Computed values

atomic N on the stepped (211) facet of Rh, nitrogen coverage of 1.4 nm⁻², most stable position; rev-vdW-DF2 (remark: this method missed its lab check on pure metals); Ead of N with μ_N = E(NH3) − (3/2) E(H2) (gas-phase molecules, negative if exothermic) 0.07 eV
Cl adsorbed on Sc-terminated ScSi(010), lattice axes ordered c < a < b, 1.7 Cl/nm², energetically most favourable site; r²SCAN+rVV10 on rescaled rev-vdW-DF2 geometries (remark: the same calculation in rev-vdW-DF2 missed its lab check on pure metals); E_ads (Cl, ref. HCl − ½ H2 gas), negative if exothermic -2.60 eV
one H2 molecule on free-standing monolayer 1H-MoSe2 with a vacancy of one Mo and three of its Se neighbours (cut from the upper face); HSE06-D3(BJ) on r²SCAN+rVV10 geometries (remark: r2SCAN+rVV10 missed its lab check on the few such cases measured; the defect has reconstructed, with an atom moved to another site; the molecule can also react with the sheet); adsorption energy in the physisorption well on the upper side, negative if bound -0.104 eV
one N2 molecule on free-standing graphene with a divacancy; r²SCAN+rVV10 (remark: r2SCAN+rVV10 missed its lab check on the few such cases measured; the molecule can also react with the sheet); physisorption energy (negative if bound) -0.131 eV
atomic F on the Mo/Si-terminated tetragonal MoSi2(110) surface, 1.9 F atoms/nm², most stable site; rev-vdW-DF2 (remark: this method missed its lab check on pure metals); E_ads (F, ref. HF − ½ H2 gas), negative if exothermic -1.07 eV
adatom of sulfur on the RuAl(110) surface terminated by a mixed aluminum–ruthenium layer, sulfur coverage of 1.3 nm⁻², most stable position; rev-vdW-DF2 (remark: this method missed its lab check on pure metals); reaction energy for H2S(g) → S(ads) + H2(g) (negative if exothermic) -2.25 eV
clean InSb(110) surface, reaction P2(g) → P2* (adsorption of a growth species), periodic surface cell, 1.80 nm²; ωB97M-V//r²SCAN+rVV10 (remark: not checked against measurements); adsorbate binding energy Eb (negative if bound) -0.56 eV
one He atom on free-standing graphene with a 16-atom hole (four rings, fused as in pyrene) whose 10 rim atoms are replaced by O; RPBE-D3(0) on r²SCAN+rVV10 geometries (remark: r2SCAN+rVV10 missed its lab check on the few such cases measured); physisorption energy (negative if bound) -0.023 eV
one Cl2 molecule on a suspended h-BN monolayer with an H-passivated 13-atom hole (three rings sharing one B), one H on each of its 9 rim atoms; HSE06-D3(BJ) on r²SCAN+rVV10 geometries (remark: r2SCAN+rVV10 missed its lab check on the few such cases measured); physisorption energy (negative if bound) -0.330 eV
atomic F on the Si-terminated PtSi(011) surface, axes b < a < c, 1.3 F atoms/nm², most stable site; r²SCAN+rVV10 on rescaled rev-vdW-DF2 geometries (remark: the same calculation in rev-vdW-DF2 missed its lab check on pure metals); E_ads (F, ref. HF − ½ H2 gas), negative if exothermic -2.04 eV